HSE06 gives In incorporated on the Ga sublattice in CuAu-ordered Ga0.5Al0.5As (an ordered alloy) a closest indium–arsenic distance, charge state 0 of 2.59 angstrom and an In dopant offset from the lattice site at q = 0 of 0.00 angstrom.